* Sn5CuO6 (space group Pm): r2SCAN+D3(BJ) volume 17.0 Å³ per atom